DFT results

Formula  Space group  System  Functional  Remark  Result
amorphous oxide of Ga and Zn in the atomic ratio 1:1  -  O atom (of a hydroxyl; neighbours Ga at 1.86 Å (which has 4 O), Zn at 2.02 Å (4 O); H at 0.986 Å; 0.99 Å from the defect) at interstitial H (charge +1; as a hydroxyl; nearest metals Ga at 2.3 Å, Ga at 2.3 Å, Zn at 2.4 Å, Ga at 2.7 Å and Zn at 3.0 Å), spectral broadening 1 eV, measured ZnO peak used as the energy calibration standard  r2SCAN with half a core hole  not checked against measurements; a learned potential made the glass; includes a lasting rearrangement of the glass  peak cross-section of the O K-edge absorption (1st of 2 peaks) 0.87 Mb; peak cross-section of the O K-edge absorption (2nd of 2 peaks) 1.53 Mb
surface reaction CH₃C(CH₂)O(ads) + O(ads) → CH₃C(CH)O(ads) + OH(ads) on W(110)  -  -  RPBE//rev-vdW-DF2  not checked against measurements  reaction energy (each species adsorbed separately) 0.74 eV
alpha-quartz germanium(IV) oxide  P3₁21  Ruᵢ defect, minimum-energy geometry along the jump path  DFT-PBEsol  the supercell may bias an open shell's anisotropy; not checked against measurements  lowest principal value of the elastic dipole (positive if it expands the crystal) (charge +1, Fermi level at the valence band top) -0.6 eV; middle principal value of the elastic dipole (positive if it expands the crystal) (charge +1, Fermi level at the valence band top) 1.9 eV; highest principal value of the elastic dipole (positive if it expands the crystal) (charge +1, Fermi level at the valence band top) 7.1 eV
bulk solid ZnF₂  P42/mnm  etch reaction ZnF2(s) + 2 N2H4(g) → ZnF2(N2H4)2(g)  RPBE//r2SCAN+rVV10  only r2SCAN+rVV10 has a lab check's verdict  overall reaction energy per atom removed -0.03 eV
Mo(110)-(2×1) with 0.5 ML of O in threefold hollow sites  -  surface Mo atom (bonded to O and 10 Mo, and to Cl of the adsorbate; 1.1 Å below the adsorbate-free surface's top heavy atom) beside intact adsorbed MoOCl4, at a coverage of 0.89/nm²  r2SCAN ΔSCF on r2SCAN+rVV10 geometries  its lab check passed, but had no case like this; partly dissociated, with a bond stretched by over 18%; at best metastable, as a reacted form is lower  core-level Mo 3d5/2 binding energy (from the Fermi level, calibrated to one measured line) 228.21 eV; core-level Mo 3d5/2 binding-energy shift (relative to the substrate's own line) 0.31 eV; initial-state part of the Mo 3d5/2 shift (relative to the substrate's own line) 0.43 eV; final-state (screening) part of the Mo 3d5/2 shift (relative to the substrate's own line) -0.12 eV
wurtzite GaN co-doped with Zn (16.7% of cation sites) and Si (16.7% of cation sites)  -  (0001) film, 0% biaxial strain, Ga₃₂Zn₈Si₈N₄₈ SQS cell, homogeneous polarization switching via the h-BN-like structure  DFT-r2SCAN  not checked against measurements  switching barrier 557.2 meV per formula unit; energy of the reversed state relative to the start, with the dopants left in place 1.8 meV per formula unit; spontaneous polarization (half the charge switched along c) 136.5 μC/cm²
amorphous SiOₓ with x = 1.5 (modelled as Si44O66)  -  one Ar atom, at one cell's bottleneck, in a ring of 7 Si and 5 O atoms, centred 1.96 Å from the nearest atom of the undisturbed glass, closest contact Ar to O 2.54 Å  r2SCAN+rVV10  the glass is a bond-switching model  length of the hop over the barrier 5.1 Å; largest net move of an atom of the glass in the hop over the barrier 0.2 Å; barrier of that single hop from its shallower side (at coarser settings) 1.67 eV; barrier of that single hop from its deeper side (at coarser settings) 1.67 eV
WF₆ on hydroxylated MgO(111) with a bridging-OH density of 13.1 per nm²  -  adsorbed without dissociation, 1.09/nm²  r2SCAN+rVV10  at best metastable, as a reacted form is lower in r2SCAN+rVV10; a bond of the surface opens  shortest bond from adsorbate W to surface O 1.84 Å; shortest hydrogen bond (O-H···F, from the surface's H to the acceptor) 1.44 Å; largest change in W-F bond length on adsorption 0.174 Å
reaction Al(N(CH3)2)2(Cp)* → Al(N(CH3)2)(Cp)* + N(CH3)2* on Al/Cu-terminated θ-CuAl2(101)  -  -  harmonic transition-state theory on r2SCAN+rVV10//rev-vdW-DF2  the same calculation in rev-vdW-DF2 missed its lab check on barriers; the surface itself rearranges  log10 of the forward rate constant in s⁻¹ (200 °C) 8.8; log10 of the forward rate constant in s⁻¹ (300 °C) 9.7; log10 of the forward rate constant in s⁻¹ (400 °C) 10.3
(101) surface of α-cristobalite SiO₂ with 4.9 Q³ silanols per nm²  -  reaction O-Sn(tBu)(NMe2)2* + NH3 → O-Sn(tBu)(NH2)(NMe2)* + HNMe2 (co-reactant's ligand exchange; following O-H* + Sn(tBu)(NMe2)3 → O-Sn(tBu)(NMe2)2* + HNMe2; the grafted Sn is bonded to one O of the surface), in-plane supercell area of 1.63 nm²  HSE06-D3(BJ)//r2SCAN+rVV10  r2SCAN+rVV10 missed its lab check on barriers; a lower path may exist  activation barrier (from the adsorbed state) 0.99 eV; transition-state energy (relative to the separated reactants) 0.32 eV; reverse barrier (from the adsorbed products) 0.79 eV
diffusion of the interstitial C along the coincidence interface of Al-terminated θ-CuAl2(001) with N-terminated WC-type TaN(0001)  -  periodic interface cell with 3:15 surface cells, 15° between the lattices, TaN strain 0.1% × -3.7%  DFT-PBEsol  the same calculation in r2SCAN missed its lab check; an idealized interface; metastable, as the host can rebuild around the defect  migration barrier (along [010]) 1.34 eV; migration barrier (along [-100]) 1.34 eV; migration barrier in the easiest direction minus the bulk's 0.62 eV; migration barrier in the easiest direction minus the bulk's, plus the segregation energy 0.10 eV
subsurface S interstitial at the Al-terminated Al₃Ti(110) surface  -  1.4 × 10¹⁴ S atoms/cm², most stable position in the 2.15–5 Å depth range  RPBE on rescaled rev-vdW-DF2 geometries  the same calculation in rev-vdW-DF2 missed its lab check on pure metals; metastable, as a structure with a displaced host atom lies over 1 eV lower  absorption energy (S taken from gaseous H2S minus H2, negative if exothermic) 2.27 eV; energy relative to S on the surface 3.96 eV